- α-cristobalite SiO2 (101) with silanol number αOH = 4.9 nm⁻² (single silanols), C atom (bonded to 3 H and C; one of 10 alike) of intact adsorbed Sr(C5Me5)2, θ = 0.61 nm⁻²: PBEsol ΔSCF on r²SCAN+rVV10 geometries (remark: its lab check passed, but had no case like this; at best metastable, as a reacted form is lower) C 1s core-level binding energy (CLBE, from the surface's pre-adsorption vacuum level, aligned to one measured peak) 289.09 eV
- bare Ge(100), with buckled dimers (p(2×2)), C atom (bonded to 3 H and N; one of 8 alike) of intact adsorbed Zr(NMe2)4, coverage 0.78 per nm²: PBEsol ΔSCF on r²SCAN+rVV10 geometries (remark: its lab check passed, but had no case like this) C 1s core-level binding energy (CLBE, from the surface's pre-adsorption vacuum level, aligned to one measured peak) 290.38 eV